[PBEsol with a finer k-mesh on r2SCAN+rVV10 geometries] ferroelectric o-phase (Pca21) Hf0.5Zr0.5O2 (111) layer between two grounded Ru (0001) contacts, thickness: 6 cation planes, alloy: ordered, electrodes: hcp Ru strained to the film, model: abrupt single-domain, P reference: cubic fluorite, top interface: +1/4 O per outermost cation, P direction: top to bottom (remark: the same calculation in HSE06 missed its lab check): electron barrier (interface that the polarization points away from) = 1.65 eV, electron barrier (interface that the polarization points toward) = 1.75 eV, hole barrier (interface that the polarization points away from) = 2.36 eV, hole barrier (interface that the polarization points toward) = 2.25 eV
[LDA on r2SCAN+rVV10 geometries] ferroelectric o-phase (Pca21) Hf0.5Zr0.5O2 (001) layer between two grounded Mo (110) contacts, 8-cation-plane ordered alloy film, Mo (bcc) strained to match, abrupt contacts, up-polarized single-domain state, P vs. cubic fluorite, top contact with 1/2 added N per terminal cation (remark: the same calculation in HSE06 missed its lab check): electron barrier (interface that the polarization points away from) = 1.35 eV, electron barrier (interface that the polarization points toward) = 1.30 eV, hole barrier (interface that the polarization points away from) = 2.65 eV, hole barrier (interface that the polarization points toward) = 2.70 eV